Simulation summary

1. amorphous SiO₂ with 4.1 OH/nm², MoCl5 adsorbed on a full inhibitor layer of (dimethylamino)dimethyl(3,3,3-trifluoropropyl)silane (bound by SiMe2(C2H4CF3)(NMe2) + H* → SiC5H10F3* + C2H7N; 2.1 per nm²), less one molecule per cell,, 1.45 nm² supercell: HSE06-D3(BJ)//r2SCAN+rVV10 (remark: not checked against measurements; one patch of a glass that a learned potential made; the slab has a lower form) molecular adsorption energy (negative if bound) -0.96 eV
2. amorphous HfO₂ with 6.7 OH/nm², tris(methylcyclopentadienyl)yttrium adsorbed on a full inhibitor layer of aniline (bound by aniline + OH* → C6H6N* + H2O; 4.2 per nm²), 1.19 nm² supercell: r2SCAN+rVV10 (remark: not checked against measurements; one patch of a glass that a learned potential made) molecular adsorption energy (negative if bound) -0.87 eV
3. clean Cu(111) surface, HfCl4 adsorbed on a full inhibitor layer of FC6H4NH2 (bound by FC6H4NH2 → C6H5NF* + ½ H2; 5.4 per nm²), less one molecule per cell,, 1.48 nm² supercell: r2SCAN+rVV10 (remark: not checked against measurements) molecular adsorption energy (negative if bound) -0.48 eV
4. clean TiN(100) surface, bis(ethylcyclopentadienyl)ruthenium adsorbed on a full inhibitor layer of diethyl disulfide (bound by Et2S2 → 2 C2H5S*; 2.8 per nm²), 1.78 nm² supercell: r2SCAN+rVV10 (remark: not checked against measurements; its electronic state is in doubt) molecular adsorption energy (negative if bound) -0.66 eV
5. bare W(110), pentakis(dimethylamido)tantalum adsorbed on a full inhibitor layer of aniline (bound by aniline → C6H6N* + ½ H2; 2.7 per nm²), 1.48 nm² cell: optB88-vdW//r2SCAN+rVV10 (remark: not checked against measurements) molecular adsorption energy (negative if bound) -1.22 eV
6. clean Ru(0001) surface, triisobutylaluminium adsorbed on a full inhibitor layer of butanethiol (bound by BuSH → C4H9S* + ½ H2; 5.7 per nm²), less one molecule per cell,, 1.57 nm² supercell: optB88-vdW//r2SCAN+rVV10 (remark: not checked against measurements) molecular adsorption energy (negative if bound) -1.16 eV